First-principles data

When the gas-phase dissociation GeCpCl3 → GeCpCl2 + Cl is calculated with ωB97M-V//ωB97X-D3(BJ) (remark: not checked against measurements), the bond dissociation energy D_0 is 3.94 eV.

We ran PBEsol on HSE06 geometries on a complex of a N dopant on an O site and a Si dopant on an In site in bixbyite indium(III) oxide (Ia-3, cubic) (charge +1, spin 1/2, on the In site with 6 O at a mean 2.19 Å, about C1 symmetry, nucleus: Si with 4 O at 1.68 to 1.69 Å, part of the defect, 2.82 Å from the atom with the most spin) (remark: this charge is never the stable one) and found that its atomic spin population (Voronoi partitioning) is -0.001 electrons.

When one Ne atom on free-standing pristine monolayer 1T-PtSe2 (at the transition state for passing through) is calculated with r2SCAN+rVV10 (remark: bonds of the sheet break open; may not be converged), the E_def(sheet) is 3.85 eV.

We ran ωB97M-V/SMD//B3LYP-D4 with no outer waters on the aqueous conversion of [Pb(C2H3N3)(H2O)5]²⁺ (distorted pentagonal pyramidal, singlet, ligand bound by 1 ring N, protonated at ring N) to [Pb(C2H3N3)(H2O)4]²⁺ (square pyramidal, singlet, ligand bound by 1 ring N, protonated at ring N) (balanced by liquid water; ligand, in any protonation state: 1,2,4-triazole) (remark: not checked against measurements) and found that its ΔG⦵ at 25 °C is -5.9 kJ/mol.

We ran DFT-PBEsol on a coherent periodic TiO2/SnO2 multilayer in the anatase structure with (001)-oriented layers (1 and 1 cation planes in turn, stress-free, space group I-4m2, the ideal anatase cell's axes a ≤ b) (remark: not checked against measurements) and found that its lattice parameter a is 3.844 angstrom, its lattice constant b is 3.844 angstrom, its lattice parameter c is 10.274 angstrom and its cell volume divided by the number of formula units is 37.95 Å³.

We ran optB88-vdW//r2SCAN+rVV10 on the reaction O-[C5H13O2Si]* + Ru(EtCp)2 → O-Ru(EtCp)* + [C5H13O2Si]EtCp (Ru(EtCp)2 = bis(ethylcyclopentadienyl)ruthenium) at a full inhibitor layer of trimethoxy(propyl)silane (bound by Si(nPr)(OMe)3 + H* → SiC5H13O2* + CH4O; 1.6 per nm²), less one molecule per cell, on amorphous Ta2O5 with 4.7 OH/nm² (1.27 nm² cell) (remark: not checked against measurements; from a constrained structure, not a true saddle; one patch of a glass that a learned potential made; the slab has a lower form) and found that its E_TS relative to the separated reactants is 3.99 eV and its activation barrier relative to the adsorbed state is 5.33 eV.

When a Co dopant on a Ga site in IGZO (InGaZnO4) (P2/m, monoclinic) (with its cations ordered, net spin 4 μB at charge 0 and 3 μB at charge -1) is calculated with HISS (remark: this method missed its lab check), the E(0/-) - E_VBM is 2.28 eV and the E_CBM - E(0/-) is 1.77 eV.

When Fe-substituted polar orthorhombic HfO2 with Fe on 6.25% of cation sites and 1.56% of the O sites vacant to compensate it (stress-free, one quasi-random Hf30Fe2O63 cell, uniform polarization reversal with oxygen crossing the cation planes, through Pbcm) is calculated with HSE06 on r2SCAN+rVV10 geometries (remark: not checked against measurements), the polarization reversal barrier is 178.5 meV per formula unit.

We ran PBEsol ΔSCF on r2SCAN+rVV10 geometries on a surface O atom (bonded to H and 2 Al, and to Zr of the adsorbate; 0.1 Å above the adsorbate-free surface's top heavy atom) beside the adsorbed product of the step O-H* + O-ZrCl3* → (O)2ZrCl2* + HCl (earlier: ZrCl4 binds at O-H and loses Cl as HCl) on hydroxyl-terminated α-Al2O3(0001) at a bridging OH coverage of 15.3 nm⁻² (coverage 0.73 per nm²) (remark: its lab check passed, but had no case like this; the product may have lower forms) and found that its O 1s core ionization energy (relative to the vacuum level of the surface with no adsorbate, calibrated using one experimental peak) is 536.12 eV and its ΔE_B(O 1s) relative to the substrate line is 1.78 eV.

When the second transition state of water attack on the SiO2 model cluster Si(OSiH3)F2-OSiH3 in aqueous solution (Si–O cleavage pathway) (3 further explicit waters, in pure water, associative path; at this point: H transfer) is calculated with ωB97M-V/SMD//B3LYP-D4, the Wiberg bond order between the central Si and the leaving O is 0.69, the charge of the central Si in Knizia's intrinsic atomic orbital scheme is 1.95 e and the IAO partial charge of the leaving oxygen atom is -1.02 e.

We ran DFT-r2SCAN on Gd-doped layered hexagonal AlN (33.3% of cation sites, layers held flat) (clamped to the wurtzite phase's (0001) plane at +1% biaxial strain, one quasi-random Al32Gd16N48 cell) (remark: the same calculation in HSE06 missed its lab check; 4f levels left out) and found that its calculated bandgap energy (counting any defect levels) is 1.82 eV.

When a single gas-phase pair of neutral Y and Sn atoms (lowest electronic state found, spin-unrestricted) is calculated with scalar-relativistic ωB97M-V (remark: unlike r2SCAN's), the net number of unpaired electrons at 2.6 Å is 3.

We ran DFT-r2SCAN on an In atom (bonded to 6 O; 3.62 Å from the defect) at interstitial H (charge -1; as H on metal; nearest metals In at 1.8 Å, In at 2.3 Å, Zn at 2.4 Å, Zn at 3.0 Å and Zn at 3.1 Å) in amorphous InGaZnO_x (In/Ga/Zn molar ratio 2/1/1) (remark: such values missed their lab check, which had only other elements; a learned potential made the glass; usually not the lowest form at this charge; the sign means little, as η is near 1) and found that its QCC C_Q for In-115 is 189 MHz and its asymmetry parameter η of the electric field gradient tensor is 0.93.

We ran r2SCAN+rVV10 on rutile-structured TiO2 with Zn-for-Ti and F-for-O substitutions (1 and 2, respectively, per 8-f.u. supercell) (lowest arrangement found, stress-free, space group C2/m, the ideal rutile cell's axes a ≤ b) (remark: not checked against measurements) and found that its lattice parameter a is 4.613 angstrom, its lattice constant b is 4.613 angstrom, its lattice parameter c is 2.966 angstrom, its cell volume divided by the number of formula units is 31.54 Å³ and its largest deviation of α, β or γ from 90° is 1.5 deg.

When a vacancy of Ga in zinc-blende GaP (F-43m) (charge -2, spin 1/2, about C3v symmetry, nucleus: P with 3 Ga at 2.35 to 2.36 Å, with the most spin) is calculated with DFT-HSE06 (remark: the isotropic part lacks core polarization), the ³¹P HFC A_xx (principal value of smallest magnitude) is 274 MHz, the ³¹P hyperfine parameter A_yy (principal value of intermediate magnitude) is 274 MHz and the largest-magnitude eigenvalue of A(³¹P) is 914 MHz.

We ran DFT-HSE06 on an interstitial O2 molecule in amorphous In-Zn oxide (In:Zn = 1:3) (mean over sites beside voids) (remark: a learned potential made the glass; not checked against measurements, and a related check on crystals missed) and found that its effective correlation energy U is 0.45 eV.

When a Si dangling bond (backed by three O) near the interface of SiO2 on Si(001) (model 4) (3.3 Å into the amorphous SiO2 from interface 1, total charge 0, reaction: Si• + H2 → Si-H + H) is calculated with r2SCAN+rVV10 + transition-state theory with a kT/h prefactor (remark: one path at one site in one model; the same calculation in HSE06 missed its lab check), the log10 of the ZPE-corrected forward rate constant in s⁻¹ at 125 °C is 7.8 and the log10 of the ZPE-corrected forward rate constant in s⁻¹ at 400 °C is 10.1.

We ran RPBE//rev-vdW-DF2 on the reaction Al(Me-amd)(C2H5)2* → Al(C2H5)2* + Me-amd* on Al/Ni-terminated NiAl(110) (Me-amd: N,N'-dimethylacetamidinate) (remark: the reactant is unbound in this method, so this means little) and found that its barrier height from the adsorbed reactant to the transition state is 0.32 eV.

We ran DFT-r2SCAN on an O atom (bonded to 1 In and 3 Ga; 2.80 Å from the defect) at an O vacancy holding one H (charge -1; as H on metal; the missing O was bonded to 1 In, 1 Ga and 1 Zn; nearest metals Ga at 1.9 Å, Zn at 1.9 Å, In at 2.2 Å, In at 3.5 Å and Ga at 3.5 Å) in amorphous InGaZnO_x (In/Ga/Zn molar ratio 2/1/2) (remark: such values missed their lab check; a learned potential made the glass; it may ionize in a larger cell; metals trap two of the electrons, and in HSE06 such forms are almost never as stable as charge +1) and found that its nuclear quadrupole coupling constant C_Q of ¹⁷O is 1.75 MHz and its asymmetry parameter η of the electric field gradient tensor is 0.83.

We ran r2SCAN + SOC + Boltzmann transport with a constant mean free path on Y5S7 (yttrium sulfide) (C2/m, monoclinic) (r2SCAN structure, axes b < c < a) (remark: the same calculation in r2SCAN missed its lab check; a component's sign depends on the scattering that is assumed; so anisotropic that a polycrystal's value can lie far from the mean) and found that its ordinary ⟨R_H⟩ (295 K, B → 0, orientation average) is -3.68 ×10⁻¹⁰ m³/C.

When the reaction Ru(Cp)* → Ru(cyclo[CCHCHCHCH])* + H* on Ru(0001) precovered with 3.9 N per nm² (1.02 nm² cell) is calculated with rev-vdW-DF2 (remark: this method missed its lab check on clean surfaces' barriers; the layer rearranges into a higher form than its reference, and a lower one may exist; the search may have missed a lower arrangement of the layer), the barrier height from the adsorbed reactant to the transition state is 1.16 eV and the reverse activation barrier from the separately adsorbed products is 0.46 eV.

We ran ωB97M-V//r2SCAN+rVV10 on the reaction Ru(tmm)(CO)3 → Ru(tmm)(CO)2* + CO (Ru(tmm)(CO)3 = tricarbonyl(trimethylenemethane)ruthenium) at a full inhibitor layer of (dimethylamino)trimethylsilane (bound by SiMe3(NMe2) + H* → SiC3H9* + C2H7N; 3.4 per nm²), less one molecule per cell, on amorphous TiO2 with 4.1 OH/nm² (1.46 nm² cell) (remark: not checked against measurements; one patch of a glass that a learned potential made) and found that its E_TS relative to the separated reactants is 1.03 eV, its activation barrier relative to the adsorbed state is 1.68 eV, its adsorbed-product state energy with respect to the isolated reactants is 0.34 eV and its overall energy change of reaction from isolated reactants to isolated products is 0.60 eV.

When Bi-substituted polar orthorhombic HfO2 with Bi on 12.5% of cation sites and 3.12% of the O sites vacant to compensate it (stress-free, one quasi-random Hf28Bi4O62 cell, uniform polarization reversal through the tetragonal structure) is calculated with DFT (LDA) (remark: not checked against measurements), the polarization reversal barrier is 58.9 meV per formula unit, the energy of the switched state referenced to the as-built state, dopants staying on the same sites is 30.2 meV per formula unit and the P_sp (half the switching charge along c) is 43.5 μC cm⁻².

We ran DFT-HSE06 on an As dopant on an O site in monoclinic gallium(III) oxide (charge 0, spin 1/2, on the O site with 3 Ga at a mean 1.91 Å, about Cs symmetry, nucleus: Ga with 3 O at 1.83 to 1.84 Å and 1 As at 2.26 Å, 2.26 Å from the atom with the most spin) (remark: this charge is never the stable one; the isotropic part lacks core polarization) and found that its smallest-magnitude principal value of the ⁶⁹Ga hyperfine tensor is -50.0 MHz, its intermediate-magnitude principal value of the ⁶⁹Ga hyperfine tensor is -59.5 MHz and its ⁶⁹Ga principal hyperfine coupling constant (largest in magnitude) is -63.1 MHz.

When the reaction CH3CH(CH3)OH* → CH3CH(CH3)O* + H* on Ir(111) is calculated with RPBE//rev-vdW-DF2, the barrier height from the adsorbed reactant to the transition state is 0.90 eV and the transition-state energy relative to the gas-phase reactant is 0.93 eV.

We ran scalar-relativistic CCSD(T) on a single gas-phase pair of neutral Ar and Mo atoms (lowest electronic state found, relative to the separate atoms) (remark: not checked against measurements) and found that its interaction energy at a separation of 2.4 Å is 0.837 eV, its interaction energy at a separation of 2.6 Å is 0.446 eV, its interaction energy at a separation of 2.8 Å is 0.241 eV, its interaction energy at a separation of 3 Å is 0.128 eV, its interaction energy at a separation of 3.25 Å is 0.051 eV and its interaction energy at a separation of 3.5 Å is 0.013 eV.

We ran r2SCAN+rVV10 on EtSH adsorbed on bare monoclinic HfO2(001) (coverage 0.95 per nm², reacted: split into C2H5S (on Hf) and H (on O), 1 S-H bond opened) (remark: not checked against measurements; the surface is metastable, as it has a lower form; other products may be lower) and found that its adsorption energy of the reacted state relative to the gas-phase molecule (negative if exothermic) is -1.99 eV.

We ran B3LYP-D4/C-PCM on the aqueous cleavage of the Si-N bond of Si(NH2)3-N(SiH3)2 (a cluster model of silicon nitride) by water (helped by H2SO4) (3 further explicit waters, etchant at 1 mol/L, its parts already together, associative path) (remark: this method missed its lab check; probably overstates the barrier, as another protonated group would leave first; ωB97M-V's Si-N barriers are far below those from measured etch rates) and found that its free-energy increase ΔG at 25 °C between the two states identified by ωB97M-V as setting the barrier is 68.9 kJ/mol.

When the O impurity in a Σ3 [1-10](112) symmetric tilt boundary of FCC Rh (1.41 solute atoms per nm²) is calculated with DFT-PBEsol (remark: the same calculation in r2SCAN missed its lab check), the E_seg at the most stable site (reference: most stable site in bulk Rh, negative = bound) is -1.14 eV.

We ran transition-state theory on r2SCAN+rVV10 on the reaction [C5H7O2]* + Mo(NMe2)4 → NMe2* + [C5H7O2]Mo(NMe2)3 (Mo(NMe2)4 = tetrakis(dimethylamido)molybdenum) at a full inhibitor layer of acetylacetone (enol) (bound by Hacac + NH2* → C5H7O2* + NH3; 3.4 per nm²), less one molecule per cell, on amorphous Si3N4 with 4.3 NH2 and 4.3 NH per nm² (1.16 nm² cell, gas at 10 Pa) (remark: not checked against measurements; from a constrained structure, not a true saddle; its edge-sharing tetrahedra may be unusually reactive; one patch of a glass that a learned potential made; the slab has a lower form; with estimated vibrations) and found that its log10(ν / s⁻¹) of the reaction out of the adsorbed state at 250 °C is 13.1 and its log10(k/s⁻¹) from the adsorbed state at 250 °C is -26.8.

When the aqueous reaction of water with the GeO2 model cluster GeCl(OH)2-OGeH3 that breaks the Ge–O bond (3 further explicit waters, in pure water, associative path) is calculated with ωB97M-V/SMD//B3LYP-D4 (remark: this method missed its lab check), the product-complex free energy at 25 °C, referenced to the free reactants is 16.1 kJ/mol.

We ran a collision-limit estimate on ωB97M(2)//PBE0-D3(BJ) on the gas-phase reaction MoCl4 → MoCl3 + Cl (remark: not checked against measurements) and found that its log₁₀ of the upper-bound high-pressure-limit rate coefficient in s⁻¹ at 200 °C is -19.5, its log₁₀ of the upper-bound high-pressure-limit rate coefficient in s⁻¹ at 300 °C is -13.1 and its log₁₀ of the upper-bound high-pressure-limit rate coefficient in s⁻¹ at 400 °C is -8.6.